perovskite SrTiO3 with 1 Hf for Ti in 4 formula units, (001) film at 0% biaxial strain, space group P1 by r2SCAN+rVV10 (remark: not checked against measurements; for one orientation of the dopants) → max. O displacement from ideal site 0.35 Å
Sn-doped CaTiO₃ perovskite (3 Sn replacing Ti per 8 f.u.), SQS, no configurational averaging, zero stress, space group: P1 by r2SCAN+rVV10 (remark: not checked against measurements) → max. O displacement from ideal site 0.65 Å
perovskite SrTiO3 with 1 Ba for Sr in 4 formula units, (110) film clamped to the lattice of SrRuO3, space group Pm by r2SCAN+rVV10 (remark: not checked against measurements; functionals give different space groups; for one orientation of the dopants) → max. O displacement from ideal site 0.04 Å
Ruddlesden-Popper Sr2TiO4 with 2 Al for Ti and 1 O vacancy in 4 formula units, lowest arrangement found, stress-free, space group Cmmm by r2SCAN+rVV10 (remark: not checked against measurements) → max. O displacement from ideal site 0.26 Å
Ca-doped SrTiO₃ perovskite (4 Ca replacing Sr per 8 f.u.), one quasi-random cell, (110) film at 0% biaxial strain, space group Pm by r2SCAN+rVV10 (remark: not checked against measurements; for one orientation of the dopants) → max. O displacement from ideal site 0.38 Å
Ba-doped SrTiO₃ perovskite (3 Ba replacing Sr per 4 f.u.), lowest arrangement found, (111) film at -2% biaxial strain, space group Pm by r2SCAN+rVV10 (remark: not checked against measurements; for one orientation of the dopants) → max. O displacement from ideal site 0.04 Å
Zr-doped SrTiO₃ perovskite (7 Zr replacing Ti per 8 f.u.), one quasirandom arrangement, vanishing stress tensor, sp. gr. P-1 by r2SCAN+rVV10 (remark: not checked against measurements) → max. O displacement from ideal site 0.50 Å
perovskite SrTiO3 with 1 Ge for Ti in 4 formula units, stress-free, space group P4/m by r2SCAN+rVV10 (remark: not checked against measurements) → max. O displacement from ideal site 0.12 Å
rutile-structured TiO₂ with Ti-site co-substitution of 1 Mg and 2 Ta per 8-f.u. supercell, minimum-energy arrangement among those tried, cell and ions relaxed to zero stress, Imm2 by r2SCAN+rVV10 (remark: not checked against measurements) → max. O displacement from ideal site 0.10 Å
Zr-doped SrTiO₃ perovskite (1 Zr replacing Ti per 4 f.u.), pseudomorphic (001) layer, equibiaxial strain -2%, crystal symmetry P4 by r2SCAN+rVV10 (remark: not checked against measurements; for one orientation of the dopants) → max. O displacement from ideal site 0.44 Å
rutile-structured TiO₂ with Ti-site co-substitution of 2 Ga and 1 W per 8-f.u. supercell, most stable configuration found, fully relaxed cell, C2 symmetry by r2SCAN+rVV10 (remark: not checked against measurements) → max. O displacement from ideal site 0.05 Å
SrTiO₃ in the perovskite structure with 1 H_i and 1 Ti-site Sc per 4 f.u., most stable configuration found, fully relaxed cell, P1 symmetry by r2SCAN+rVV10 (remark: not checked against measurements) → max. O displacement from ideal site 0.61 Å, average distance from H to its bonded neighbors 0.989 Å, smallest nearest-neighbor distance around H 0.989 Å, CN_eff(H) 1
CaTiO₃ in the perovskite structure with 1 Nb and 1 N substituting for Ti and O, respectively, per 8 f.u., most stable configuration found, fully relaxed cell, P1 symmetry by r2SCAN+rVV10 (remark: not checked against measurements) → max. O displacement from ideal site 0.51 Å, max. N displacement from ideal site 0.44 Å
Ca-doped SrZrO₃ perovskite (4 Ca replacing Sr per 8 f.u.), one quasi-random cell, stress-free, space group Pm by r2SCAN+rVV10 (remark: not checked against measurements) → max. O displacement from ideal site 0.65 Å
perovskite SrHfO3 with 2 Y for Sr and 1 Sr vacancy in 8 formula units, lowest arrangement found, stress-free, space group Pm by r2SCAN+rVV10 (remark: not checked against measurements) → max. O displacement from ideal site 0.66 Å
superlattice of alternating (111) layers of perovskite SrTiO₃ and SrZrO₃, P21/c symmetry, alternating blocks of 1 and 3 cation planes, mechanically free by r2SCAN+rVV10 (remark: not checked against measurements) → max. O displacement from ideal site 0.45 Å